1. Hf2Mn3Ir in R-3m, no. 166: SevenNet-0 (machine-learned potential) (remark: not the ground state; doubtful: it relaxed to a cell whose proportions differ from the given one's by over 8%) bulk modulus K 174 GPa
2. SrAu5 in F-43m: HSE06 bulk modulus K 98 GPa
3. LuRuIn5 in P4/mmm, no. 123: PET-MAD-S 1.6 (machine-learned potential) bulk modulus K 77 GPa
4. ZnCdHg3STe4 in Cm, no. 8: Stillinger-Weber (force field) bulk modulus K 48 GPa
5. InAl2NAs2 in I-4m2, no. 119: PBEsol bulk modulus K 85 GPa
6. KHSe in R3m, no. 160: r2SCAN bulk modulus K 14 GPa
7. Ni3Se4O2 in R3, no. 146: LDA bulk modulus K 108 GPa
8. PtZrF6 in R-3, no. 148: SevenNet-0 (machine-learned potential) (remark: doubtful: it relaxed to a cell whose proportions differ from the given one's by over 8%) bulk modulus K 20 GPa